Calculated properties

## initially bare Si(100), with buckled dimers (p(2×2)), then modified (added F: 1.7 per nm²), recoil ejection of SiF from the surface, kick along the outward normal to the group SiF as a whole, which has 3 Si-Si bonds to the surface and whose Si lies 1.51 Å below the highest atom, 1.18 nm² cell at 0 K, one trajectory after a recoil of 8.285 eV
r²SCAN molecular dynamics results
kinetic energy of the SiF along the normal (at 9.08 fs): 7.31 eV
kinetic energy of the SiF along the normal (at 19.01 fs): 5.24 eV
kinetic energy of the SiF along the normal (at 30.87 fs): 3.51 eV
kinetic energy of the SiF along the normal (at 45.36 fs): 2.68 eV
kinetic energy of the SiF along the normal (at 61.03 fs): 2.11 eV
kinetic energy of the SiF along the normal (at 80.77 fs): 1.55 eV

## amorphous InGaZnO4, In atom (bonded to 6 O; 3.59 Å from the defect) at interstitial H (charge -1; as H on metal; nearest metals Zn at 1.7 Å, In at 1.9 Å, Zn at 2.4 Å, In at 3.1 Å and Ga at 3.5 Å)
r2SCAN meta-GGA results
remark: not checked against measurements; a learned potential made the glass; usually not the lowest form at this charge; without the cell's charged background, about 0.2 eV higher per unit of positive charge; with the core hole its sign may differ
initial-state In 1s binding-energy shift (relative to its element's mean in the defect-free film): -0.39 eV
initial-state In 1s binding-energy shift (relative to the same atom without the defect): -0.09 eV